DFT results

formula; case; method; remark; Zn 2p XPS binding-energy shift from the element's average in the defect-free film (lowest of 10 sites occupied by Zn) [eV]; Zn 2p core-level binding energy shift relative to the Zn average in the defect-free film (maximum over 10 sites where the atom is Zn) [eV]
low-density amorphous InGaZnO4 (5.53 g/cm³); "metal with a share of the trapped electrons at an O vacancy holding one H (charge -1; with two electrons trapped on metals)"; HSE06 ΔSCF on r²SCAN geometries; "not checked against measurements; a learned potential made the glass; without the cell's charged background, about 0.2 eV higher per unit of positive charge; some sites may ionize in a larger cell; some sites aren't minima in HSE06; some sites include a lasting rearrangement of the glass; most sites are probably less stable than at charge +1"; -0.76; 0.64